## copper in No. 225, interstitial C paired with Ir substituting for Cu, 1.89 Å pair in a 108-site cell, 4 host atoms common to both first shells, C–Cu coordination number 5
PBEsol on rescaled r2SCAN geometries results
remark: not checked against measurements
binding energy (positive for attraction): 0.496 eV

## Mo in Im-3m, W-O pair (W on Mo's site and interstitial O), 108-site supercell, 2.05 Å apart, sharing 2 host neighbours, O beside 3 Mo
RPBE on rescaled r2SCAN geometries results
remark: not checked against measurements
binding energy (positive for attraction): -0.102 eV